Computed values

compound; space group; case; theory; remark; result
Mg2HfO4; No. 12; O self-interstitial; r²SCAN with HSE06 band edges; further charges may be stable; zero phonon line (electron capture at charge 0) 3.09 eV
CrPd14Au; No. 123; -; r²SCAN; -; "field gradient Vzz (Cr) 0.68 ×10²¹ V/m²; quadrupole coupling size (Cr) 2.46 MHz; highest NQR line (Cr) 1.23 MHz; field gradient Vzz (Au) 2.51 ×10²¹ V/m²; field gradient's asymmetry (Au) 0.00"
double perovskite tricalcium tungstate; -; W on the Ca site, 2a site (0, 0, 0), most favorable growth conditions for the defect; r²SCAN with HSE06 band edges; -; "formation energy with Fermi level at valence band top (charge +4) -12.51 eV; formation energy with Fermi level at valence band top (charge +3) -9.13 eV; formation energy with Fermi level at valence band top (charge +2) -5.48 eV; formation energy with Fermi level at valence band top (charge +1) -1.75 eV; formation energy with Fermi level at valence band top (charge 0) 2.52 eV; formation energy with Fermi level at valence band top (charge -1) 6.91 eV"
CoInUS3; No. 63; -; r²SCAN; -; magnetic moment 0.00 μB/atom
tetragonal CaHI(001) with an orthorhombic FeSe2(101) overlayer; -; -; r²SCAN+rVV10 with HSE06 band edges; -; "valence offset (film less substrate) 1.56 eV; conduction offset (film less substrate) -0.80 eV"
GaN/a-Al0.7Zn0.3O1.35 interface; -; -; r²SCAN; a learned potential made the glass; "insulator density 3.555 g/cm³; insulator's optical permittivity 2.878"
K2CuNiF6; No. 127; -; r²SCAN+U; -; "largest spin moment within a sphere 1.73 μB; mean spin splitting in the top 1 eV of filled states 0.027 eV; mean spin splitting in the bottom 1 eV of empty states 0.019 eV; best other order less best altermagnet 10 meV per magnetic atom"
Y2Ti3Si4; No. 14; -; r²SCAN; -; "spin wave stiffness 315 meV Å²; exchange stiffness 1.1 pJ/m"